HSE06+SOC predicts that InAs/Al0.375Ga0.625Sb on GaSb(001) has an electron barrier from the first layer into the second of 1.214 eV, a hole barrier from the first layer into the second of -0.419 eV, a calculated first layer's gap of 0.263 eV and a calculated second layer's gap of 1.058 eV.
r2SCAN+rVV10 with HSE06 band edges predicts that monolayer InSe on Cu3Au(111) (remark: this method failed a lab check: a barrier's change between two contacts, against spectra) has an electron barrier of 0.288 eV and a hole barrier of 2.124 eV.
r2SCAN+rVV10 gives the ErAs(100)/Li2Te(111) interface a shortest distance across of 2.55 Å and an interface dipole of 0.72 eV.
r2SCAN+rVV10 gives the NdS(100)/hexagonal CuI(10-10) interface (remark: this method failed a lab check: work of separation) a work of separation of 0.57 J/m².
r2SCAN+rVV10 with HSE06 band edges gives C2/m AlNbO4(001) on Pnma MoO3(100) a valence offset (film less substrate) of 1.37 eV and a conduction offset (film less substrate) of 3.28 eV.
r2SCAN with HSE06 band edges predicts that crystalline HfYC2 on top of amorphous Al2O3 (remark: a learned potential made the glass; doubtful) has a hole barrier of 4.78 eV.
DFT-r2SCAN gives crystalline TaW on amorphous HfO2 with 2 O/nm² between them (remark: a learned potential made the glass) a work function of the parted electrode of 4.926 eV and a unrelaxed work of separation of 3.237 J/m².
DFT-r2SCAN predicts that Ta3Nb on amorphous Al2O3 (remark: a learned potential made the glass; this method failed a lab check: effective work function on HfO₂) has an effective work function of 3.895 eV.
DFT-r2SCAN gives C49-TiSi2/Si(110), with Ba segregation an interface energy of 1.15 J/m².
DFT-r2SCAN gives a film of amorphous Hf0.6Zr0.4O2 on 4H-SiC (remark: a learned potential made the glass) an insulator density of 7.466 g/cm³ and an insulator's optical permittivity of 4.256.
DFT-r2SCAN predicts that ScRe2/Ge(111) has an interface energy of 0.27 J/m².
r2SCAN+rVV10 with HSE06 band edges gives CaPtF6(01-12) grown on Ga2AsP(100) [zincblende (110)] a valence offset (film less substrate) of -3.97 eV and a conduction offset (film less substrate) of -1.08 eV.
HSE06+SOC gives the interface of In0.6875Al0.125Ga0.1875As with In0.6875Ga0.3125As, pseudomorphic on In0.6875Ga0.3125As(001) an electron barrier from the first layer into the second of -0.159 eV, a hole barrier from the first layer into the second of -0.070 eV, a calculated first layer's gap of 0.687 eV and a calculated second layer's gap of 0.457 eV.
r2SCAN+rVV10 with HSE06 band edges gives R-3c Zr3O(0001) on Fm-3m MgO(100) (remark: this method failed a lab check: a barrier's change between two metals on one substrate) an electron barrier of 2.09 eV and a hole barrier of 4.60 eV.
DFT-r2SCAN gives Na/diamond(110) an interface energy of 4.51 J/m².
r2SCAN+rVV10 gives the CoSn(0001)/CuPN2(100) interface a shortest distance across of 1.90 Å and an interface dipole of -0.70 eV.